| compound | space group | functional | volume [Å^3/atom] |
|---|---|---|---|
| Ga2 H1 La1 | #187 | r2SCAN meta-GGA | 18 |